Simulation summary

When trigonal Li2ZrF6 ((0001)-plane biaxial strain: +1%) is calculated with RPBE (remark: doubtful), the average electron effective mass is 4.94 m₀.

When tetragonal ZnP4 (space group P4_12_12, no. 92) is calculated with DFT-r2SCAN, the E_f is -0.1 eV/atom.

When trigonal Hg4SSe2Te (space group P3m1, no. 156) is calculated with PET-MAD-S 1.6 (machine-learned potential), the cell volume per atom is 30 Å³/atom.

We ran SevenNet-0 (machine-learned potential) on monoclinic SnGe3SeTe3 (space group Cm, no. 8) ((001)-plane biaxial strain: -1%) and found that its E_strain is 1.284 meV atom⁻¹ and its mean in-plane normal stress in the tension-positive convention is -0.723 GPa.